SiO<sub>2</sub>(101) (α-cristobalite, 4.9 single silanols/nm²), reaction O-AlMe(OiPr)* + H2 → O-AlH(OiPr)* + CH4 (co-reactant's ligand exchange; following O-H* + AlMe2(OiPr) → O-AlMe(OiPr)* + CH4; the grafted Al is bonded to one O and one OH of the surface), in-plane supercell area of 1.63 nm² | HSE06-D3(BJ)//r2SCAN+rVV10 (remark: r2SCAN+rVV10 missed its lab check on barriers) | activation energy E<sub>a</sub> measured from the adsorbed state 1.94 eV | relative energy of the TS (separated reactants = 0) 1.85 eV | reverse barrier from the adsorbed products 2.25 eV | maximum rise in energy from any state to a later one on the full reaction and desorption profile 1.94 eV
β-Si<sub>3</sub>N<sub>4</sub>(0001) with NH<sub>2</sub> at 6.0 × 10¹⁴ cm⁻² and NH at 6.0 × 10¹⁴ cm⁻², reaction N-H* + ZrCp(NMe2)3 → N-Zr(NMe2)3* + CpH (first ligand exchange), in-plane supercell area of 1.50 nm² | rev-vdW-DF2//r2SCAN+rVV10 (remark: r2SCAN+rVV10 missed its lab check on barriers; a higher saddle may lie on the way) | activation energy E<sub>a</sub> measured from the adsorbed state 2.00 eV | relative energy of the TS (separated reactants = 0) 1.31 eV | reverse barrier from the adsorbed products 0.90 eV | maximum rise in energy from any state to a later one on the full reaction and desorption profile 2.00 eV
clean Si(111)-2×2 with adatoms, reaction PH2C(CH3)3(g) → PHC(CH3)3* + H* (dissociative adsorption; PHC(CH3)3 goes to the Si rest atom and H to the Si adatom) at an adatom and the nearest rest atom (bare Si and bare Si), 1.54 nm² cell | RPBE//r2SCAN+rVV10 (remark: r2SCAN+rVV10 missed its lab check on barriers; the path was followed in a higher electronic state; the surface has already gained unpaired spins) | E<sub>a</sub> from the adsorbed state 0.22 eV
borophosphosilicate glass with three B and two P to 14 Si (modelled as Si28B6P4O75), reaction P=O + HCl → P(Cl)-OH of one molecule with one P=O bond, at the bond with the lowest transition state found | r2SCAN+rVV10 (remark: barely checked against measurements; the glass is a bond-switching model; probably about 0.2 eV too low, to judge by coupled cluster on molecules; the molecule may have easier ways to react) | barrier to reaction from the molecule's energetically most favourable state beside the bond 0.99 eV
otherwise H-covered 2×1 surface of diamond(001), reaction SiH3* → SiH2* + H* (decomposition of an adsorbed fragment; the group's H moves to a surface C atom that is bonded to its site) at the two atoms of one dimer (C-SiH3 and bare C), A = 1.01 nm² per surface cell | r2SCAN+rVV10 (remark: this method missed its lab check on barriers) | activation energy barrier (E<sub>a</sub>) 0.95 eV | reverse activation barrier E<sub>a</sub>(rev) 1.51 eV
hydrogen-passivated Ge(100)-2×1 surface with one hydrogen atom on each dimer atom, etch step (*Ge)2(*GeH)Ge(OCH3) + HCl(g) → (*Ge)2GeCl(OCH3) + *GeH2 (HCl breaking the Ge-Ge dimer bond), simulation cell of 1.28 nm² | RPBE//r2SCAN+rVV10 (remark: r2SCAN+rVV10 missed its lab check on barriers; a proton is already shared or passed in the adsorbed state) | E<sub>a</sub> (from the adsorbed state) 1.37 eV
clean AlN(0001)-(2×2) surface with Al adatoms, reaction Si2H6(g) → SiH3* + SiH3* (dissociative adsorption; SiH3 goes to the Al adatom and SiH3 to the Al rest atom) at an adatom and the nearest rest atom (bare Al and bare Al), in-plane supercell area of 1.00 nm² | rev-vdW-DF2//r2SCAN+rVV10 (remark: r2SCAN+rVV10 missed its lab check on barriers; one fragment hasn't reached its own site; the saddle may be that of another motion) | activation energy E<sub>a</sub> measured from the adsorbed state 0.14 eV | relative energy of the TS (separated reactants = 0) -0.70 eV
(100)-oriented Si<sub>0.5</sub>Ge<sub>0.5</sub> with a 2×1 surface whose dimer atoms each carry one H, etch step (*Ge)(*Si)(*SiH)Ge(OH) + H2O(g) → (*Ge)(*Si)Ge(OH)2 + *SiH2 (H2O breaking the Ge-Si dimer bond), Ge site, starting neighbours O 1.81 Å, Si 2.40 Å, Si 2.48 Å, Ge 2.45 Å, the 2.48 Å bond breaks, 1.22 nm² surface cell | RPBE//r2SCAN+rVV10 (remark: r2SCAN+rVV10 missed its lab check on barriers; one random arrangement of the alloy) | E<sub>a</sub> (from the adsorbed state) 1.39 eV | relative TS energy (separated reactants = 0) 1.36 eV | backward barrier 1.13 eV